DFT results

* AuGeP [R3m, #160]: DFT-r2SCAN average atomic basin volume of gold from Bader analysis 28.1 Å3, average atomic basin volume of germanium from Bader analysis 16.6 Å3, average atomic basin volume of phosphorus from Bader analysis 20.6 Å3
* RbLiThS3 [Cmcm, #63]: r2SCAN+rVV10 average atomic basin volume of rubidium from Bader analysis 28.2 Å3, average atomic basin volume of lithium from Bader analysis 3.4 Å3, average atomic basin volume of thorium from Bader analysis 21.0 Å3, average atomic basin volume of sulfur from Bader analysis 35.4 Å3
* CaGaF5 [P2_12_12_1, #19]: DFT-r2SCAN average atomic basin volume of calcium from Bader analysis 12.0 Å3, average atomic basin volume of gallium from Bader analysis 6.5 Å3, average atomic basin volume of fluorine from Bader analysis 14.0 Å3
* LaPt4Bi [F-43m, #216]: DFT-r2SCAN average atomic basin volume of lanthanum from Bader analysis 18.9 Å3, average atomic basin volume of platinum from Bader analysis 19.1 Å3, average atomic basin volume of bismuth from Bader analysis 22.0 Å3
* Mg3Ni2Ga3 [Cmcm, #63]: DFT-r2SCAN average atomic basin volume of magnesium from Bader analysis 6.6 Å3, average atomic basin volume of nickel from Bader analysis 20.3 Å3, average atomic basin volume of gallium from Bader analysis 23.4 Å3
* MoFe2Rh5 [I4/mmm, #139]: DFT-r2SCAN average atomic basin volume of molybdenum from Bader analysis 12.6 Å3, average atomic basin volume of iron from Bader analysis 10.4 Å3, average atomic basin volume of rhodium from Bader analysis 15.1 Å3
* Rb3AgHg2F9 [P-3m1, #164]: DFT-r2SCAN average atomic basin volume of rubidium from Bader analysis 26.6 Å3, average atomic basin volume of silver from Bader analysis 14.7 Å3, average atomic basin volume of mercury from Bader analysis 17.2 Å3, average atomic basin volume of fluorine from Bader analysis 15.6 Å3
* La4Ir3Ga [Pmm2]: DFT-r2SCAN average atomic basin volume of lanthanum from Bader analysis 22.7 Å3, average atomic basin volume of iridium from Bader analysis 28.6 Å3, average atomic basin volume of gallium from Bader analysis 23.1 Å3
* CaLaIrCu [Amm2, #38]: DFT-r2SCAN average atomic basin volume of calcium from Bader analysis 14.7 Å3, average atomic basin volume of lanthanum from Bader analysis 24.8 Å3, average atomic basin volume of iridium from Bader analysis 32.6 Å3, average atomic basin volume of copper from Bader analysis 23.2 Å3
* Zr6NbIn5 [Cmmm, #65]: DFT-r2SCAN average atomic basin volume of zirconium from Bader analysis 18.2 Å3, average atomic basin volume of niobium from Bader analysis 22.8 Å3, average atomic basin volume of indium from Bader analysis 25.8 Å3
* TaMnP [P-62m, #189]: DFT-r2SCAN average atomic basin volume of tantalum from Bader analysis 13.4 Å3, average atomic basin volume of manganese from Bader analysis 10.6 Å3, average atomic basin volume of phosphorus from Bader analysis 16.0 Å3
* Hf4TiIn3 [P4/mmm, #123]: DFT-r2SCAN average atomic basin volume of hafnium from Bader analysis 20.2 Å3, average atomic basin volume of titanium from Bader analysis 14.4 Å3, average atomic basin volume of indium from Bader analysis 24.4 Å3
* Np2O2Cl4F [C2/m, #12]: r2SCAN+U average atomic basin volume of neptunium from Bader analysis 16.9 Å3, average atomic basin volume of oxygen from Bader analysis 16.4 Å3, average atomic basin volume of chlorine from Bader analysis 30.8 Å3, average atomic basin volume of fluorine from Bader analysis 15.7 Å3
* Ba5SrCa5 [P-6m2, #187]: DFT-r2SCAN average atomic basin volume of barium from Bader analysis 52.6 Å3, average atomic basin volume of strontium from Bader analysis 79.7 Å3, average atomic basin volume of calcium from Bader analysis 58.2 Å3
* CsSrCrO4 [P2_1/m, #11]: r2SCAN+U average atomic basin volume of cesium from Bader analysis 36.8 Å3, average atomic basin volume of strontium from Bader analysis 17.4 Å3, average atomic basin volume of chromium from Bader analysis 7.6 Å3, average atomic basin volume of oxygen from Bader analysis 18.0 Å3
* Ra2GeTe2Se2 [P2_1/m, #11]: r2SCAN+rVV10 average atomic basin volume of radium from Bader analysis 32.2 Å3, average atomic basin volume of germanium from Bader analysis 17.1 Å3, average atomic basin volume of tellurium from Bader analysis 49.2 Å3, average atomic basin volume of selenium from Bader analysis 35.1 Å3
* PtCrSe4 [C2/m]: r2SCAN+rVV10 average atomic basin volume of platinum from Bader analysis 17.6 Å3, average atomic basin volume of chromium from Bader analysis 10.5 Å3, average atomic basin volume of selenium from Bader analysis 23.9 Å3
* Ba6RhAgAu2 [R3, #146]: DFT-r2SCAN average atomic basin volume of barium from Bader analysis 39.3 Å3, average atomic basin volume of rhodium from Bader analysis 44.6 Å3, average atomic basin volume of silver from Bader analysis 49.0 Å3, average atomic basin volume of gold from Bader analysis 48.5 Å3
* La2YbH8 [Immm, #71]: DFT-r2SCAN average atomic basin volume of lanthanum from Bader analysis 19.9 Å3, average atomic basin volume of ytterbium from Bader analysis 15.9 Å3, average atomic basin volume of hydrogen from Bader analysis 8.6 Å3
* C12H6MnN2O4 [C2/c, #15]: r2SCAN+rVV10 average atomic basin volume of manganese from Bader analysis 10.4 Å3, average atomic basin volume of carbon from Bader analysis 9.2 Å3, average atomic basin volume of oxygen from Bader analysis 16.2 Å3, average atomic basin volume of nitrogen from Bader analysis 13.2 Å3, average atomic basin volume of hydrogen from Bader analysis 6.1 Å3
* RbVSe2 [Fddd, #70]: r2SCAN+rVV10 average atomic basin volume of rubidium from Bader analysis 29.4 Å3, average atomic basin volume of vanadium from Bader analysis 12.4 Å3, average atomic basin volume of selenium from Bader analysis 39.7 Å3
* CaCuGa2 [Cmcm, #63]: DFT-r2SCAN average atomic basin volume of calcium from Bader analysis 13.9 Å3, average atomic basin volume of copper from Bader analysis 17.1 Å3, average atomic basin volume of gallium from Bader analysis 21.4 Å3
* Zn3Ga2 [R-3m]: DFT-r2SCAN average atomic basin volume of zinc from Bader analysis 14.8 Å3, average atomic basin volume of gallium from Bader analysis 16.8 Å3
* BaLa2Pt9 [R-3m]: DFT-r2SCAN average atomic basin volume of barium from Bader analysis 21.9 Å3, average atomic basin volume of lanthanum from Bader analysis 19.6 Å3, average atomic basin volume of platinum from Bader analysis 19.4 Å3
* HfTi2Ni2Pd2As4 [Pm, #6]: DFT-r2SCAN average atomic basin volume of hafnium from Bader analysis 13.4 Å3, average atomic basin volume of titanium from Bader analysis 10.5 Å3, average atomic basin volume of nickel from Bader analysis 13.3 Å3, average atomic basin volume of palladium from Bader analysis 17.4 Å3, average atomic basin volume of arsenic from Bader analysis 20.3 Å3
* Ca3Rh4Ge4 [Immm, #71]: DFT-r2SCAN average atomic basin volume of calcium from Bader analysis 13.6 Å3, average atomic basin volume of rhodium from Bader analysis 23.0 Å3, average atomic basin volume of germanium from Bader analysis 20.4 Å3
* Pd2Pt5Bi [Pbam, #55]: DFT-r2SCAN average atomic basin volume of palladium from Bader analysis 14.5 Å3, average atomic basin volume of platinum from Bader analysis 16.9 Å3, average atomic basin volume of bismuth from Bader analysis 16.6 Å3
* BiCrF5 [C2/c, #15]: r2SCAN+U average atomic basin volume of bismuth from Bader analysis 17.4 Å3, average atomic basin volume of chromium from Bader analysis 11.3 Å3, average atomic basin volume of fluorine from Bader analysis 16.6 Å3
* TlBe2NpCl8 [R-3, #148]: r2SCAN+U average atomic basin volume of thallium from Bader analysis 33.1 Å3, average atomic basin volume of beryllium from Bader analysis 1.8 Å3, average atomic basin volume of neptunium from Bader analysis 21.3 Å3, average atomic basin volume of chlorine from Bader analysis 31.0 Å3
* CuPtO2 [Pmmm, #47]: r2SCAN+U average atomic basin volume of copper from Bader analysis 11.5 Å3, average atomic basin volume of platinum from Bader analysis 16.2 Å3, average atomic basin volume of oxygen from Bader analysis 10.0 Å3
* Rb2MnFeH6 [P-3m1, #164]: DFT-r2SCAN average atomic basin volume of rubidium from Bader analysis 29.2 Å3, average atomic basin volume of manganese from Bader analysis 14.6 Å3, average atomic basin volume of iron from Bader analysis 11.6 Å3, average atomic basin volume of hydrogen from Bader analysis 10.7 Å3
* Mg3Pt12Zn [P4/mmm, #123]: DFT-r2SCAN average atomic basin volume of magnesium from Bader analysis 4.9 Å3, average atomic basin volume of platinum from Bader analysis 18.1 Å3, average atomic basin volume of zinc from Bader analysis 9.8 Å3